{"compound": "NC–Si(μ-CH2)Si–NH2 dimer structure strained by −1.35%", "method": "VASP (PBE, half hole)", "Si 2p core-level shift of the right atom [eV]": 0.64}
{"compound": "Y6TeO12", "space_group": "R-3", "method": "r2SCAN meta-GGA", "volume per atom [Å^3/atom]": 13.6}
{"compound": "YAlGeO5", "space_group": "Pbam", "method": "r2SCAN meta-GGA", "ρ_calc [g/cm³]": 5.27, "decomposition energy ΔE_d (compound minus competing phases) [meV per atom]": -19, "E_coh per atom [eV/atom]": 6.24}
{"compound": "AlVMoO7", "space_group": "P-1", "method": "r2SCAN meta-GGA", "ρ_calc [g/cm³]": 3.57, "decomposition energy ΔE_d (compound minus competing phases) [meV per atom]": -2, "E_coh per atom [eV/atom]": 5.92}